{"formula": "CdSn5TeSe5", "sg": "Cm", "xc": "PBEsol", "formation energy [eV/atom]": -0.40}
{"formula": "Ta4AlSi", "sg": "I422", "xc": "HSE06", "density of states within about 0.4 eV of the Fermi level [states/eV per atom]": 0.454}
{"formula": "Y3Fe2B2N3", "sg": "I4/mmm", "xc": "PBEsol+DMFT", "largest lasting moment of a d shell in the paramagnet [μB]": 1.022, "largest instantaneous moment of a d shell [μB]": 1.973}
{"formula": "Cd3Mg2Se2Te3", "sg": "Imm2", "case": "(100) surface plane, 8.9 Å film", "xc": "r²SCAN+rVV10", "remark": "doubtful: the cells may differ in a second way, such as a distortion that only some of them made, so their differences needn't come from the stated change", "electron affinity [eV]": 3.79}
{"formula": "LaPdGe2Si", "case": "(100) film, about 11 Å thick (on the ordered crystal's own axes), with Y for the outermost La", "xc": "rev-vdW-DF2", "density of states within about 0.2 eV of the Fermi level [states/eV per atom]": 0.339}
{"formula": "Ga4InP3As2", "sg": "I-4m2", "case": "Se incorporated on the As sublattice (Se_As), 1 in 6", "xc": "HSE06", "remark": "doubtful: it includes the strain energy of another functional's geometry", "substitution energy [eV]": 0.77}
{"formula": "Ti2CaN3", "sg": "Immm", "case": "(010) surface plane, 10.3 Å film", "xc": "PBEsol", "density of states within about 0.2 eV of the Fermi level [states/eV per atom]": 0.348}
{"formula": "Mg3HfTiMnN6", "sg": "C2", "xc": "r2SCAN", "remark": "doubtful", "electron effective mass [m_e]": 0.48}
{"formula": "HfSe", "sg": "I4_1md", "case": "(100) surface plane, 7.0 Å film", "xc": "r²SCAN+rVV10", "work function [eV]": 4.37}
{"formula": "CoCu8", "sg": "I4/mmm", "case": "(001) surface, 3.6 Å film", "xc": "PBEsol+DMFT", "largest lasting moment of a d shell in the paramagnet [μB]": 1.783, "largest instantaneous moment of a d shell [μB]": 1.899, "mass enhancement of the quasiparticles": 2.148}
{"formula": "Sn4CuAu2", "sg": "C2/m", "case": "neutral Sn vacancy (V_Sn) (5-fold site), 28-atom cell, from the pure elements", "xc": "PET-OMat-S (machine-learned potential)", "formation energy [eV]": 0.98}
{"formula": "Cu3Pt2", "sg": "P4/mmm", "xc": "HSE06", "density of states within about 0.4 eV of the Fermi level [states/eV per atom]": 0.388, "shear modulus (Hill average) [GPa]": 53.11, "Young's modulus (Hill average) [GPa]": 144.8, "elastic constant C11 [GPa]": 277.0, "elastic constant C12 [GPa]": 124.0, "elastic constant C13 [GPa]": 164.7}
{"formula": "CuGeAsSe", "sg": "R3m", "case": "neutral Cu-on-As antisite defect (Cu_As), 28-atom cell, from the pure elements", "xc": "PET-OMat-S (machine-learned potential)", "formation energy [eV]": 1.02}
{"formula": "In2BaTe4", "sg": "I422", "xc": "HISS", "theoretical band gap [eV]": 1.82}
{"formula": "TiHf3C3N", "sg": "Amm2", "xc": "r2SCAN", "density of states within about 0.4 eV of the Fermi level [states/eV per atom]": 0.186}
{"formula": "Te4O9", "sg": "R-3", "case": "Zn incorporated on the Te sublattice (Zn_Te) (6-fold site), 1 in 8", "xc": "r²SCAN+D3(BJ)", "remark": "doubtful: a missing or small moment may come from starting with too little spin, or none", "theoretical widest gap near the Fermi level [eV]": 2.546, "theoretical gap between filled and empty levels [eV]": 0.000}
{"formula": "SnZrS2Se2", "sg": "C2/m", "case": "free-standing 2D crystal, 2 layers", "xc": "HSE06+D3", "theoretical smallest direct gap [eV]": 1.589}
{"formula": "Ru5Rh", "sg": "R32", "case": "neutral Rh vacancy, 24-atom cell", "xc": "PBEsol", "density of states within about 0.4 eV of the Fermi level [states/eV per atom]": 0.941}
{"formula": "alpha-silver gallium oxide", "xc": "DD-RSH-CAM", "theoretical widest gap near the Fermi level [eV]": 2.559, "theoretical gap between filled and empty levels [eV]": 2.559, "experimental value": "band gap 2.38 eV (α, delafossite)"}
{"formula": "Ti2InAl", "sg": "P4/mmm", "xc": "PBEsol+DMFT", "largest lasting moment of a d shell in the paramagnet [μB]": 0.322, "largest instantaneous moment of a d shell [μB]": 1.669, "mass enhancement of the quasiparticles": 1.339}
{"formula": "NiTiHfSi2", "sg": "I-4m2", "xc": "PBEsol", "lowest optical phonon at the zone centre (negative if imaginary) [cm⁻¹]": 67.85}
{"formula": "SnRh3", "sg": "Fmmm", "xc": "LDA (VWN)", "density of states within about 0.4 eV of the Fermi level [states/eV per atom]": 1.103}
{"formula": "PdNiSb", "sg": "F-43m", "case": "Si substituting for Sb, 1 in 8", "xc": "PBEsol", "substitution energy [eV]": 0.35}
{"formula": "MnNbTaB4", "sg": "Imm2", "case": "Ti incorporated on the Ta sublattice (Ti_Ta), 1 in 5", "xc": "PBEsol", "lattice constant a [Å]": 3.050, "lattice constant b [Å]": 3.197, "lattice constant c [Å]": 13.55, "mean distance from the doped site to its 7 nearest neighbours [Å]": 2.314, "change in volume per atom [%]": -0.558}
{"formula": "α-iron disilicide", "case": "Ga incorporated on the Si sublattice (Ga_Si), 1 in 16", "xc": "r²SCAN-L", "remark": "doubtful: it includes the strain energy of another functional's geometry", "substitution energy [eV]": -0.01}
{"formula": "GaInAs2", "sg": "Amm2", "case": "(110) surface plane, 8.7 Å film", "xc": "r2SCAN", "remark": "doubtful: it includes the strain energy of another functional's geometry", "surface energy [J/m2]": 0.36}
{"formula": "HgCd2S3", "sg": "Cmc2_1", "case": "(100) surface plane, 6.2 Å film", "xc": "PBEsol", "surface energy [J/m2]": 0.40}
{"formula": "Al10NiMo", "sg": "R-3", "case": "Rh incorporated on the Ni sublattice (Rh_Ni), 1 in 4", "xc": "HSE06", "density of states within about 0.4 eV of the Fermi level [states/eV per atom]": 0.376}
{"formula": "Zn3MgS4", "sg": "P-43m", "case": "Au incorporated on the Zn sublattice (Au_Zn), 1 in 12", "xc": "r2SCAN", "lattice constant a [Å]": 5.473, "mean distance from the doped site to its 4 nearest neighbours [Å]": 2.472, "change in volume per atom [%]": 0.828}
{"formula": "ZrHf3S5Te3", "sg": "P3m1", "case": "Bi incorporated on the Te sublattice (Bi_Te) (site 3 of 3), 1 in 12", "xc": "r2SCAN", "density of states within about 0.4 eV of the Fermi level [states/eV per atom]": 0.211}
{"formula": "Zn4Cd4Se7Te", "sg": "P3m1", "case": "Sb incorporated on the Se sublattice (Sb_Se) (site 7 of 7), 14.3% Sb", "xc": "HSE12", "theoretical gap between filled and empty levels [eV]": 0.000}
{"formula": "WNb2Si2", "sg": "P4/mbm", "xc": "PBEsol", "formation energy [eV/atom]": -0.56}